Simulation summary

* α-quartz silica [P3₂21], (N_O + Fᵢ) complex, net spin moment: 1 μB for charge -1, 0 μB for charge -2: DD-r2SCAN (remark: it has rearranged away from the named sites; the pair isn't bound at some charges; other motions may carry the capture; one vibration describes it poorly; such barriers missed their lab check, and real ones can be far lower) Marcus barrier for hole capture in charge state -2 2.45 eV
* hydroxylated α-Al2O3(0001), with 15.3 bridging OH per nm², C atom (in C4H10AlO4; bonded to 3 H and C; one of 2 alike) of the adsorbed product of the step O-AlMe(OiPr)* + O3 → O-AlMe(OCMe2-OOOH)* (earlier: AlMe2(OiPr) monomer binds at O-H and loses Me as CH4), coverage 0.73 per nm²: PBEsol ΔSCF on r2SCAN+rVV10 geometries (remark: not checked against measurements; the product may have lower forms) C 1s XPS chemical shift vs. C bonded to 3 H and one C in gaseous Me2Al(OiPr) -1.27 eV
* an extra Ti atom in silicon-rich hydrogenated amorphous silicon nitride (SiN:H) with 13% H, mean over cells' lowest sites: r²SCAN (remark: not checked against measurements; the glass is a bond-switching model; the guest binds to a flaw of the glass in some cells; charge or spin leaves the guest in some cells; an electronic state is unsure; inside a band) (4+/3+) level relative to the valence band maximum -1.17 eV
* amorphous Ga₂O₃, Ga atom (bonded to 4 O; 3.39 Å from the defect) at interstitial H (charge -1; as H on metal; nearest metals Ga at 1.7 Å, Ga at 1.9 Å, Ga at 2.8 Å, Ga at 3.2 Å and Ga at 3.3 Å): HSE06 on r2SCAN geometries (remark: such values missed their lab check; a learned potential made the glass; usually not the lowest form at this charge) nuclear quadrupole coupling constant C_Q of ⁷¹Ga -15.6 MHz
* reaction AlH(CH₃)₂* → AlH(CH₃)* + CH₃* on the Al/Ni termination of NiAl(110) precovered by PF₃ at 3.2 per nm², 0.94 nm² surface supercell: RPBE//rev-vdW-DF2 (remark: this method puts whole depositions too far uphill) reaction energy with each species adsorbed separately -0.17 eV
* the reaction Rh(cod)(Cp)* → Rh(Cp)* + cod* on Rh(111) precovered with 7.6 CO per nm², 1.57 nm² cell, cod: 1,5-cyclooctadiene: optB88-vdW//rev-vdW-DF2 (remark: the same calculation in rev-vdW-DF2 missed its lab check on clean surfaces' barriers; the barrier may be too high, as the path starts above the reactants' lowest state; DFT didn't follow the whole path; the clean surface's value is doubtful) transition-state energy relative to that on the clean surface, both referenced to the gas phase -0.44 eV
* adsorbate-free β-Si₃N₄(0001), C atom (in C2H5; bonded to 2 H and C, and to Si of the surface; one of 2 alike) of reacted GaEt3 (split into C2H5Ga (on N) and 2 × C2H5 (on Si)), adsorbed at a surface density of 0.67 × 10¹⁴ per cm²: HSE06 ΔSCF on r2SCAN+rVV10 geometries (remark: not checked against measurements; the surface is metastable, as it has a lower form; other products may be lower) core-level binding-energy shift of C 1s with respect to C bonded to 2 H, C and Ga in GaEt3 vapor -0.37 eV
* MoO₂Cl₂/Si(100)-(2×1)-Br (one Br bonded to each dimer atom), adsorbed as the whole molecule, 0.85 per square nanometre: HSE06-D3//r2SCAN+rVV10 (remark: not checked against measurements; at best metastable, as a reacted form is lower in r2SCAN+rVV10) adsorption energy (negative if bound) -0.46 eV
* amorphous In-Ga-Zn-O (In:Ga:Zn = 2:1:2), In atom (bonded to 5 O; 2.83 Å from the defect) at interstitial H (charge +1; as a hydroxyl; nearest metals Zn at 2.5 Å, Zn at 2.6 Å, In at 2.8 Å, In at 2.8 Å and In at 3.2 Å): r²SCAN (remark: not checked against measurements; a learned potential made the glass; includes a lasting rearrangement of the glass; without the cell's charged background, about 0.2 eV higher per unit of positive charge; with the core hole its sign may differ) In 1s binding energy shift without final-state effects, relative to the In average in the defect-free film 0.07 eV, ΔE_B(In 1s, initial state) with respect to the same site in the defect-free cell 0.41 eV
* Mg_Ti in a-Ti₄₇N₃₃O₂₀, avg. over sites: RPBE on r2SCAN geometries (remark: not checked against measurements; a learned potential made the glass; sites were chosen for an easy hop of the host's atom) impurity–vacancy binding energy with a neighboring V_Ti (positive values mean attraction) 0.11 eV, ΔQ relative to Ti self-diffusion (ΔE_m − E_b, vacancy mechanism, E_b > 0 for attraction) -0.72 eV
* second transition state in the aqueous cleavage of the Si-O bond of Si(CH=CH2)(CH3)2-OSiH3 (a cluster model of a silylated oxide or low-k film) by HF2⁻, 3 further explicit waters, etchant at 1 mol/L, associative path; at this point: Si-O breaks and H transfer: ωB97M-V/SMD//B3LYP-D4 Si–O(leaving group) Wiberg bond index 0.30, q_IAO(central Si) 1.52 e, net atomic charge of the leaving O from IAO population analysis -0.92 e
* a Si dangling bond (backed by one Ge, one O and one Si) near the interface of HfO2/SiO2 on Si0.75Ge0.25(001) strained to Si, 0.6 Å into the Si0.75Ge0.25 from interface 1, the upper (001) face of Si0.75Ge0.25 against SiO2, total charge +1, reaction: Si-H → bare Si + H on a nearby anion: HSE06 (remark: one path at one site in one model; this method missed its lab check) backward barrier 0.04 eV
* isolated slab with 12 metal-atom layers built from bulk ferroelectric Pca21 ZrO₂ in the (011) orientation, P along [001], double-sided H₂O adsorption (3 per face) with 1 H⁺ removed at P+ and re-adsorbed at P−, all per 38 Å² cell: LDA on r2SCAN+rVV10 geometries (remark: not checked against measurements; the bare film is only metastable) ΔE per cell for H₂O uptake by the bare film (ΔE < 0 is favorable) -11.998 eV
* non-polar Pbcn phase of HfO₂ with 12.5% of the cations replaced by Al and 6.25% by Mo, zero external stress, random alloy modelled by one Hf₂₆Al₄Mo₂O₆₄ SQS: HSE06 on r2SCAN+rVV10 geometries (remark: not checked against measurements) ΔE_HOMO relative to the polar Pca2_1 phase, aligned at the anions -0.08 eV, conduction band edge relative to that of the polar Pca21 phase, with levels aligned at the anions 0.07 eV
* amorphous In-Ga-O with In:Ga = 1:2, O atom (of a hydroxyl; neighbours Ga at 1.85 Å (which has 4 O), In at 2.35 Å (6 O), In at 2.49 Å (6 O); H at 1.013 Å; 1.01 Å from the defect) at interstitial H (charge +1; as a hydroxyl; nearest metals Ga at 2.4 Å, In at 2.8 Å, Ga at 2.8 Å, In at 3.0 Å and Ga at 3.1 Å), spectrum broadened by 1 eV, photon energies calibrated using the experimental ZnO peak: LAK with a full core hole on r2SCAN geometries (remark: such values missed their lab check; a learned potential made the glass) leading-edge position of the O K-edge XAS at σ_abs = 0.25 Mb 533.41 eV, centre of gravity of the oxygen K-edge X-ray absorption spectrum over 528–548 eV 539.53 eV, photon energy of the 1st of 5 absorption maxima at the oxygen K edge 535.6 eV, absorption peak position E_peak at the O K edge (peak 2 of 5) 538.0 eV, O K-edge XAS peak energy E_peak (3rd of 5) 540.0 eV, E_peak (O K-edge XAS, peak 4 of 5) 542.9 eV
* an S vacancy with added H near the interface of amorphous Al2O3 on monolayer MoS2, 1.5 Å into the monolayer MoS2 from interface 1: HISS (remark: one site in one model; shallow levels aren't counted; the passivant doesn't stay bonded at the defect; its depth differs with its charge) most stable charge state for E_F at the valence band maximum of monolayer MoS₂ 1 e, lowest-energy charge state when the Fermi level is at the conduction band edge of the MoS₂ monolayer -1 e
* amorphous HfO₂ (bare surface), recoil ejection of O from the surface, PKA: O with 3 O–Hf bonds to the surface, depth from topmost atom: 1.21 Å, direction: outward normal, cell: 1.19 nm², temperature: 0 K: r2SCAN molecular dynamics (remark: not checked against measurements; a learned potential made the glass) residual outward E_k of escaped O (est., E_recoil = 11.13 eV) 0.07 eV, residual outward E_k of escaped O (est., E_recoil = 13.82 eV) 3.38 eV
* isolated Ca atom on free-standing monolayer 1H-MoS₂ with one Re-for-Mo substitution: r2SCAN+rVV10 (remark: not checked against measurements) energy barrier for passing through the monolayer from the landing site 5.77 eV
* reaction Ni(CH2CHCH2)(Cp)* → Ni(CH2CHCH)(Cp)* + H* on Ni-terminated δ-Ni2Si(100) (axes b < a < c) precovered with 3.8 Cl per nm², 1.05 nm² surface supercell: RPBE//rev-vdW-DF2 (remark: the barrier may be too high, as the path starts above the reactants' lowest state; the layer rearranges into a higher form than its reference, and a lower one may exist; it binds differently on the clean surface) transition-state energy relative to that on the clean surface, both referenced to the gas phase 1.26 eV
* P diffusion along the coincidence interface of Ir(111) with O-terminated α-quartz SiO2(0001), matched at 13:4 surface cells, rotated by 13.9°, SiO2 strained by -0.4% and -0.4%: RPBE (remark: the same calculation in r2SCAN missed its lab check; an idealized interface; metastable, as the host can rebuild around the defect) P interstitial(cy) migration barrier along [-101] 1.57 eV, P interstitial(cy) migration barrier along [1-21] 1.57 eV
* SiBr₃N(CH₃)₂* → SiBr₂N(CH₃)₂* + Br* step on ZrSi₂(021) with Si termination and axes c < a < b: optB88-vdW//rev-vdW-DF2 (remark: not checked against measurements) reaction energy with each species adsorbed separately -1.51 eV
* amorphous In-Ga-Zn-O (In:Ga:Zn = 1:3:2), Zn atom (neighbours O at 1.97, 2.00 and 2.01 Å; nearest metal Ga at 2.65 Å; 1.93 Å from the defect) at an O vacancy with one H 4.2 Å away (charge 0; as H on metal; the missing O was bonded to 2 In and 1 Ga; the metals nearest to the vacant site are Ga at 1.9 Å, Zn at 1.9 Å, Zn at 2.3 Å, In at 3.1 Å and Ga at 3.8 Å): r²SCAN (remark: not checked against measurements; a learned potential made the glass; the isotropic part lacks core polarization; this form is never the stable one in HSE06) ⁶⁷Zn isotropic hyperfine parameter A_iso 233 MHz, ⁶⁷Zn hyperfine principal value (smallest in magnitude) 224 MHz, ⁶⁷Zn hyperfine tensor eigenvalue of second-largest magnitude 226 MHz, principal ⁶⁷Zn hyperfine coupling constant of largest magnitude 249 MHz
* short-circuited ZrB₂(0001)/Ga₀.₆₇Sc₀.₃₃N(0001)/ZrB₂(0001) capacitor with a wurtzite film and B-terminated electrodes, 8 cation planes thick, ordered alloy with zigzag chains of the rarer cation, AlB2-type ZrB2 strained to fit the film, abrupt single-domain model, at the interface that the polarization points toward: r2SCAN+rVV10 (remark: not checked against measurements) interplanar distance from the film's interfacial cation layer to the nearest electrode plane 2.30 Å, first-layer buckling of the electrode 0.09 Å, net charge of the nearer electrode half by Bader partitioning, normalised to interface area -3.26 e/nm², average Bader charge of the film's outermost N atoms -1.66 e, height of the film's outermost N atom relative to its last cation plane -0.62 Å
* bare Mo(110), one impact of a neutral 75 eV Ar atom, incident along the normal, aimed at a point 0.1 Å from the middle of the widest gap between the top atoms, on a line that passes 1.56 Å from Mo at the top and 1.72 Å from Mo at the top, slab at 0 K: r²SCAN (remark: not checked against measurements; an atom ended towards the impact's periodic image; a longer run might end differently; not converged with the k-mesh; one trajectory, not a mean) net energy change of the relaxed slab plus any departed species at rest, relative to the pristine slab and the free projectile 2.97 eV